PBEsol ΔSCF on r²SCAN+rVV10 geometries predicts that a surface Hf atom (bonded to 3 O and 3 F, and to Cl of the adsorbate; 2.2 Å below the adsorbate-free surface's top heavy atom) beside intact adsorbed SiMe3Cl on fluorinated monoclinic HfO2(-111) with a surface F density of 18.3 × 10¹⁴ cm⁻² (coverage 0.76 per nm²) (remark: its lab check passed, but had no case like this; the surface is metastable, as it has a lower form; its calibration, in a metal, may not carry over; a bond of the surface opens; less sure for a transition metal in a compound) has a binding energy Eb of the hafnium 4f7/2 level with respect to the vacuum level of the surface without adsorbates (calibrated to one measured line) of 24.10 eV.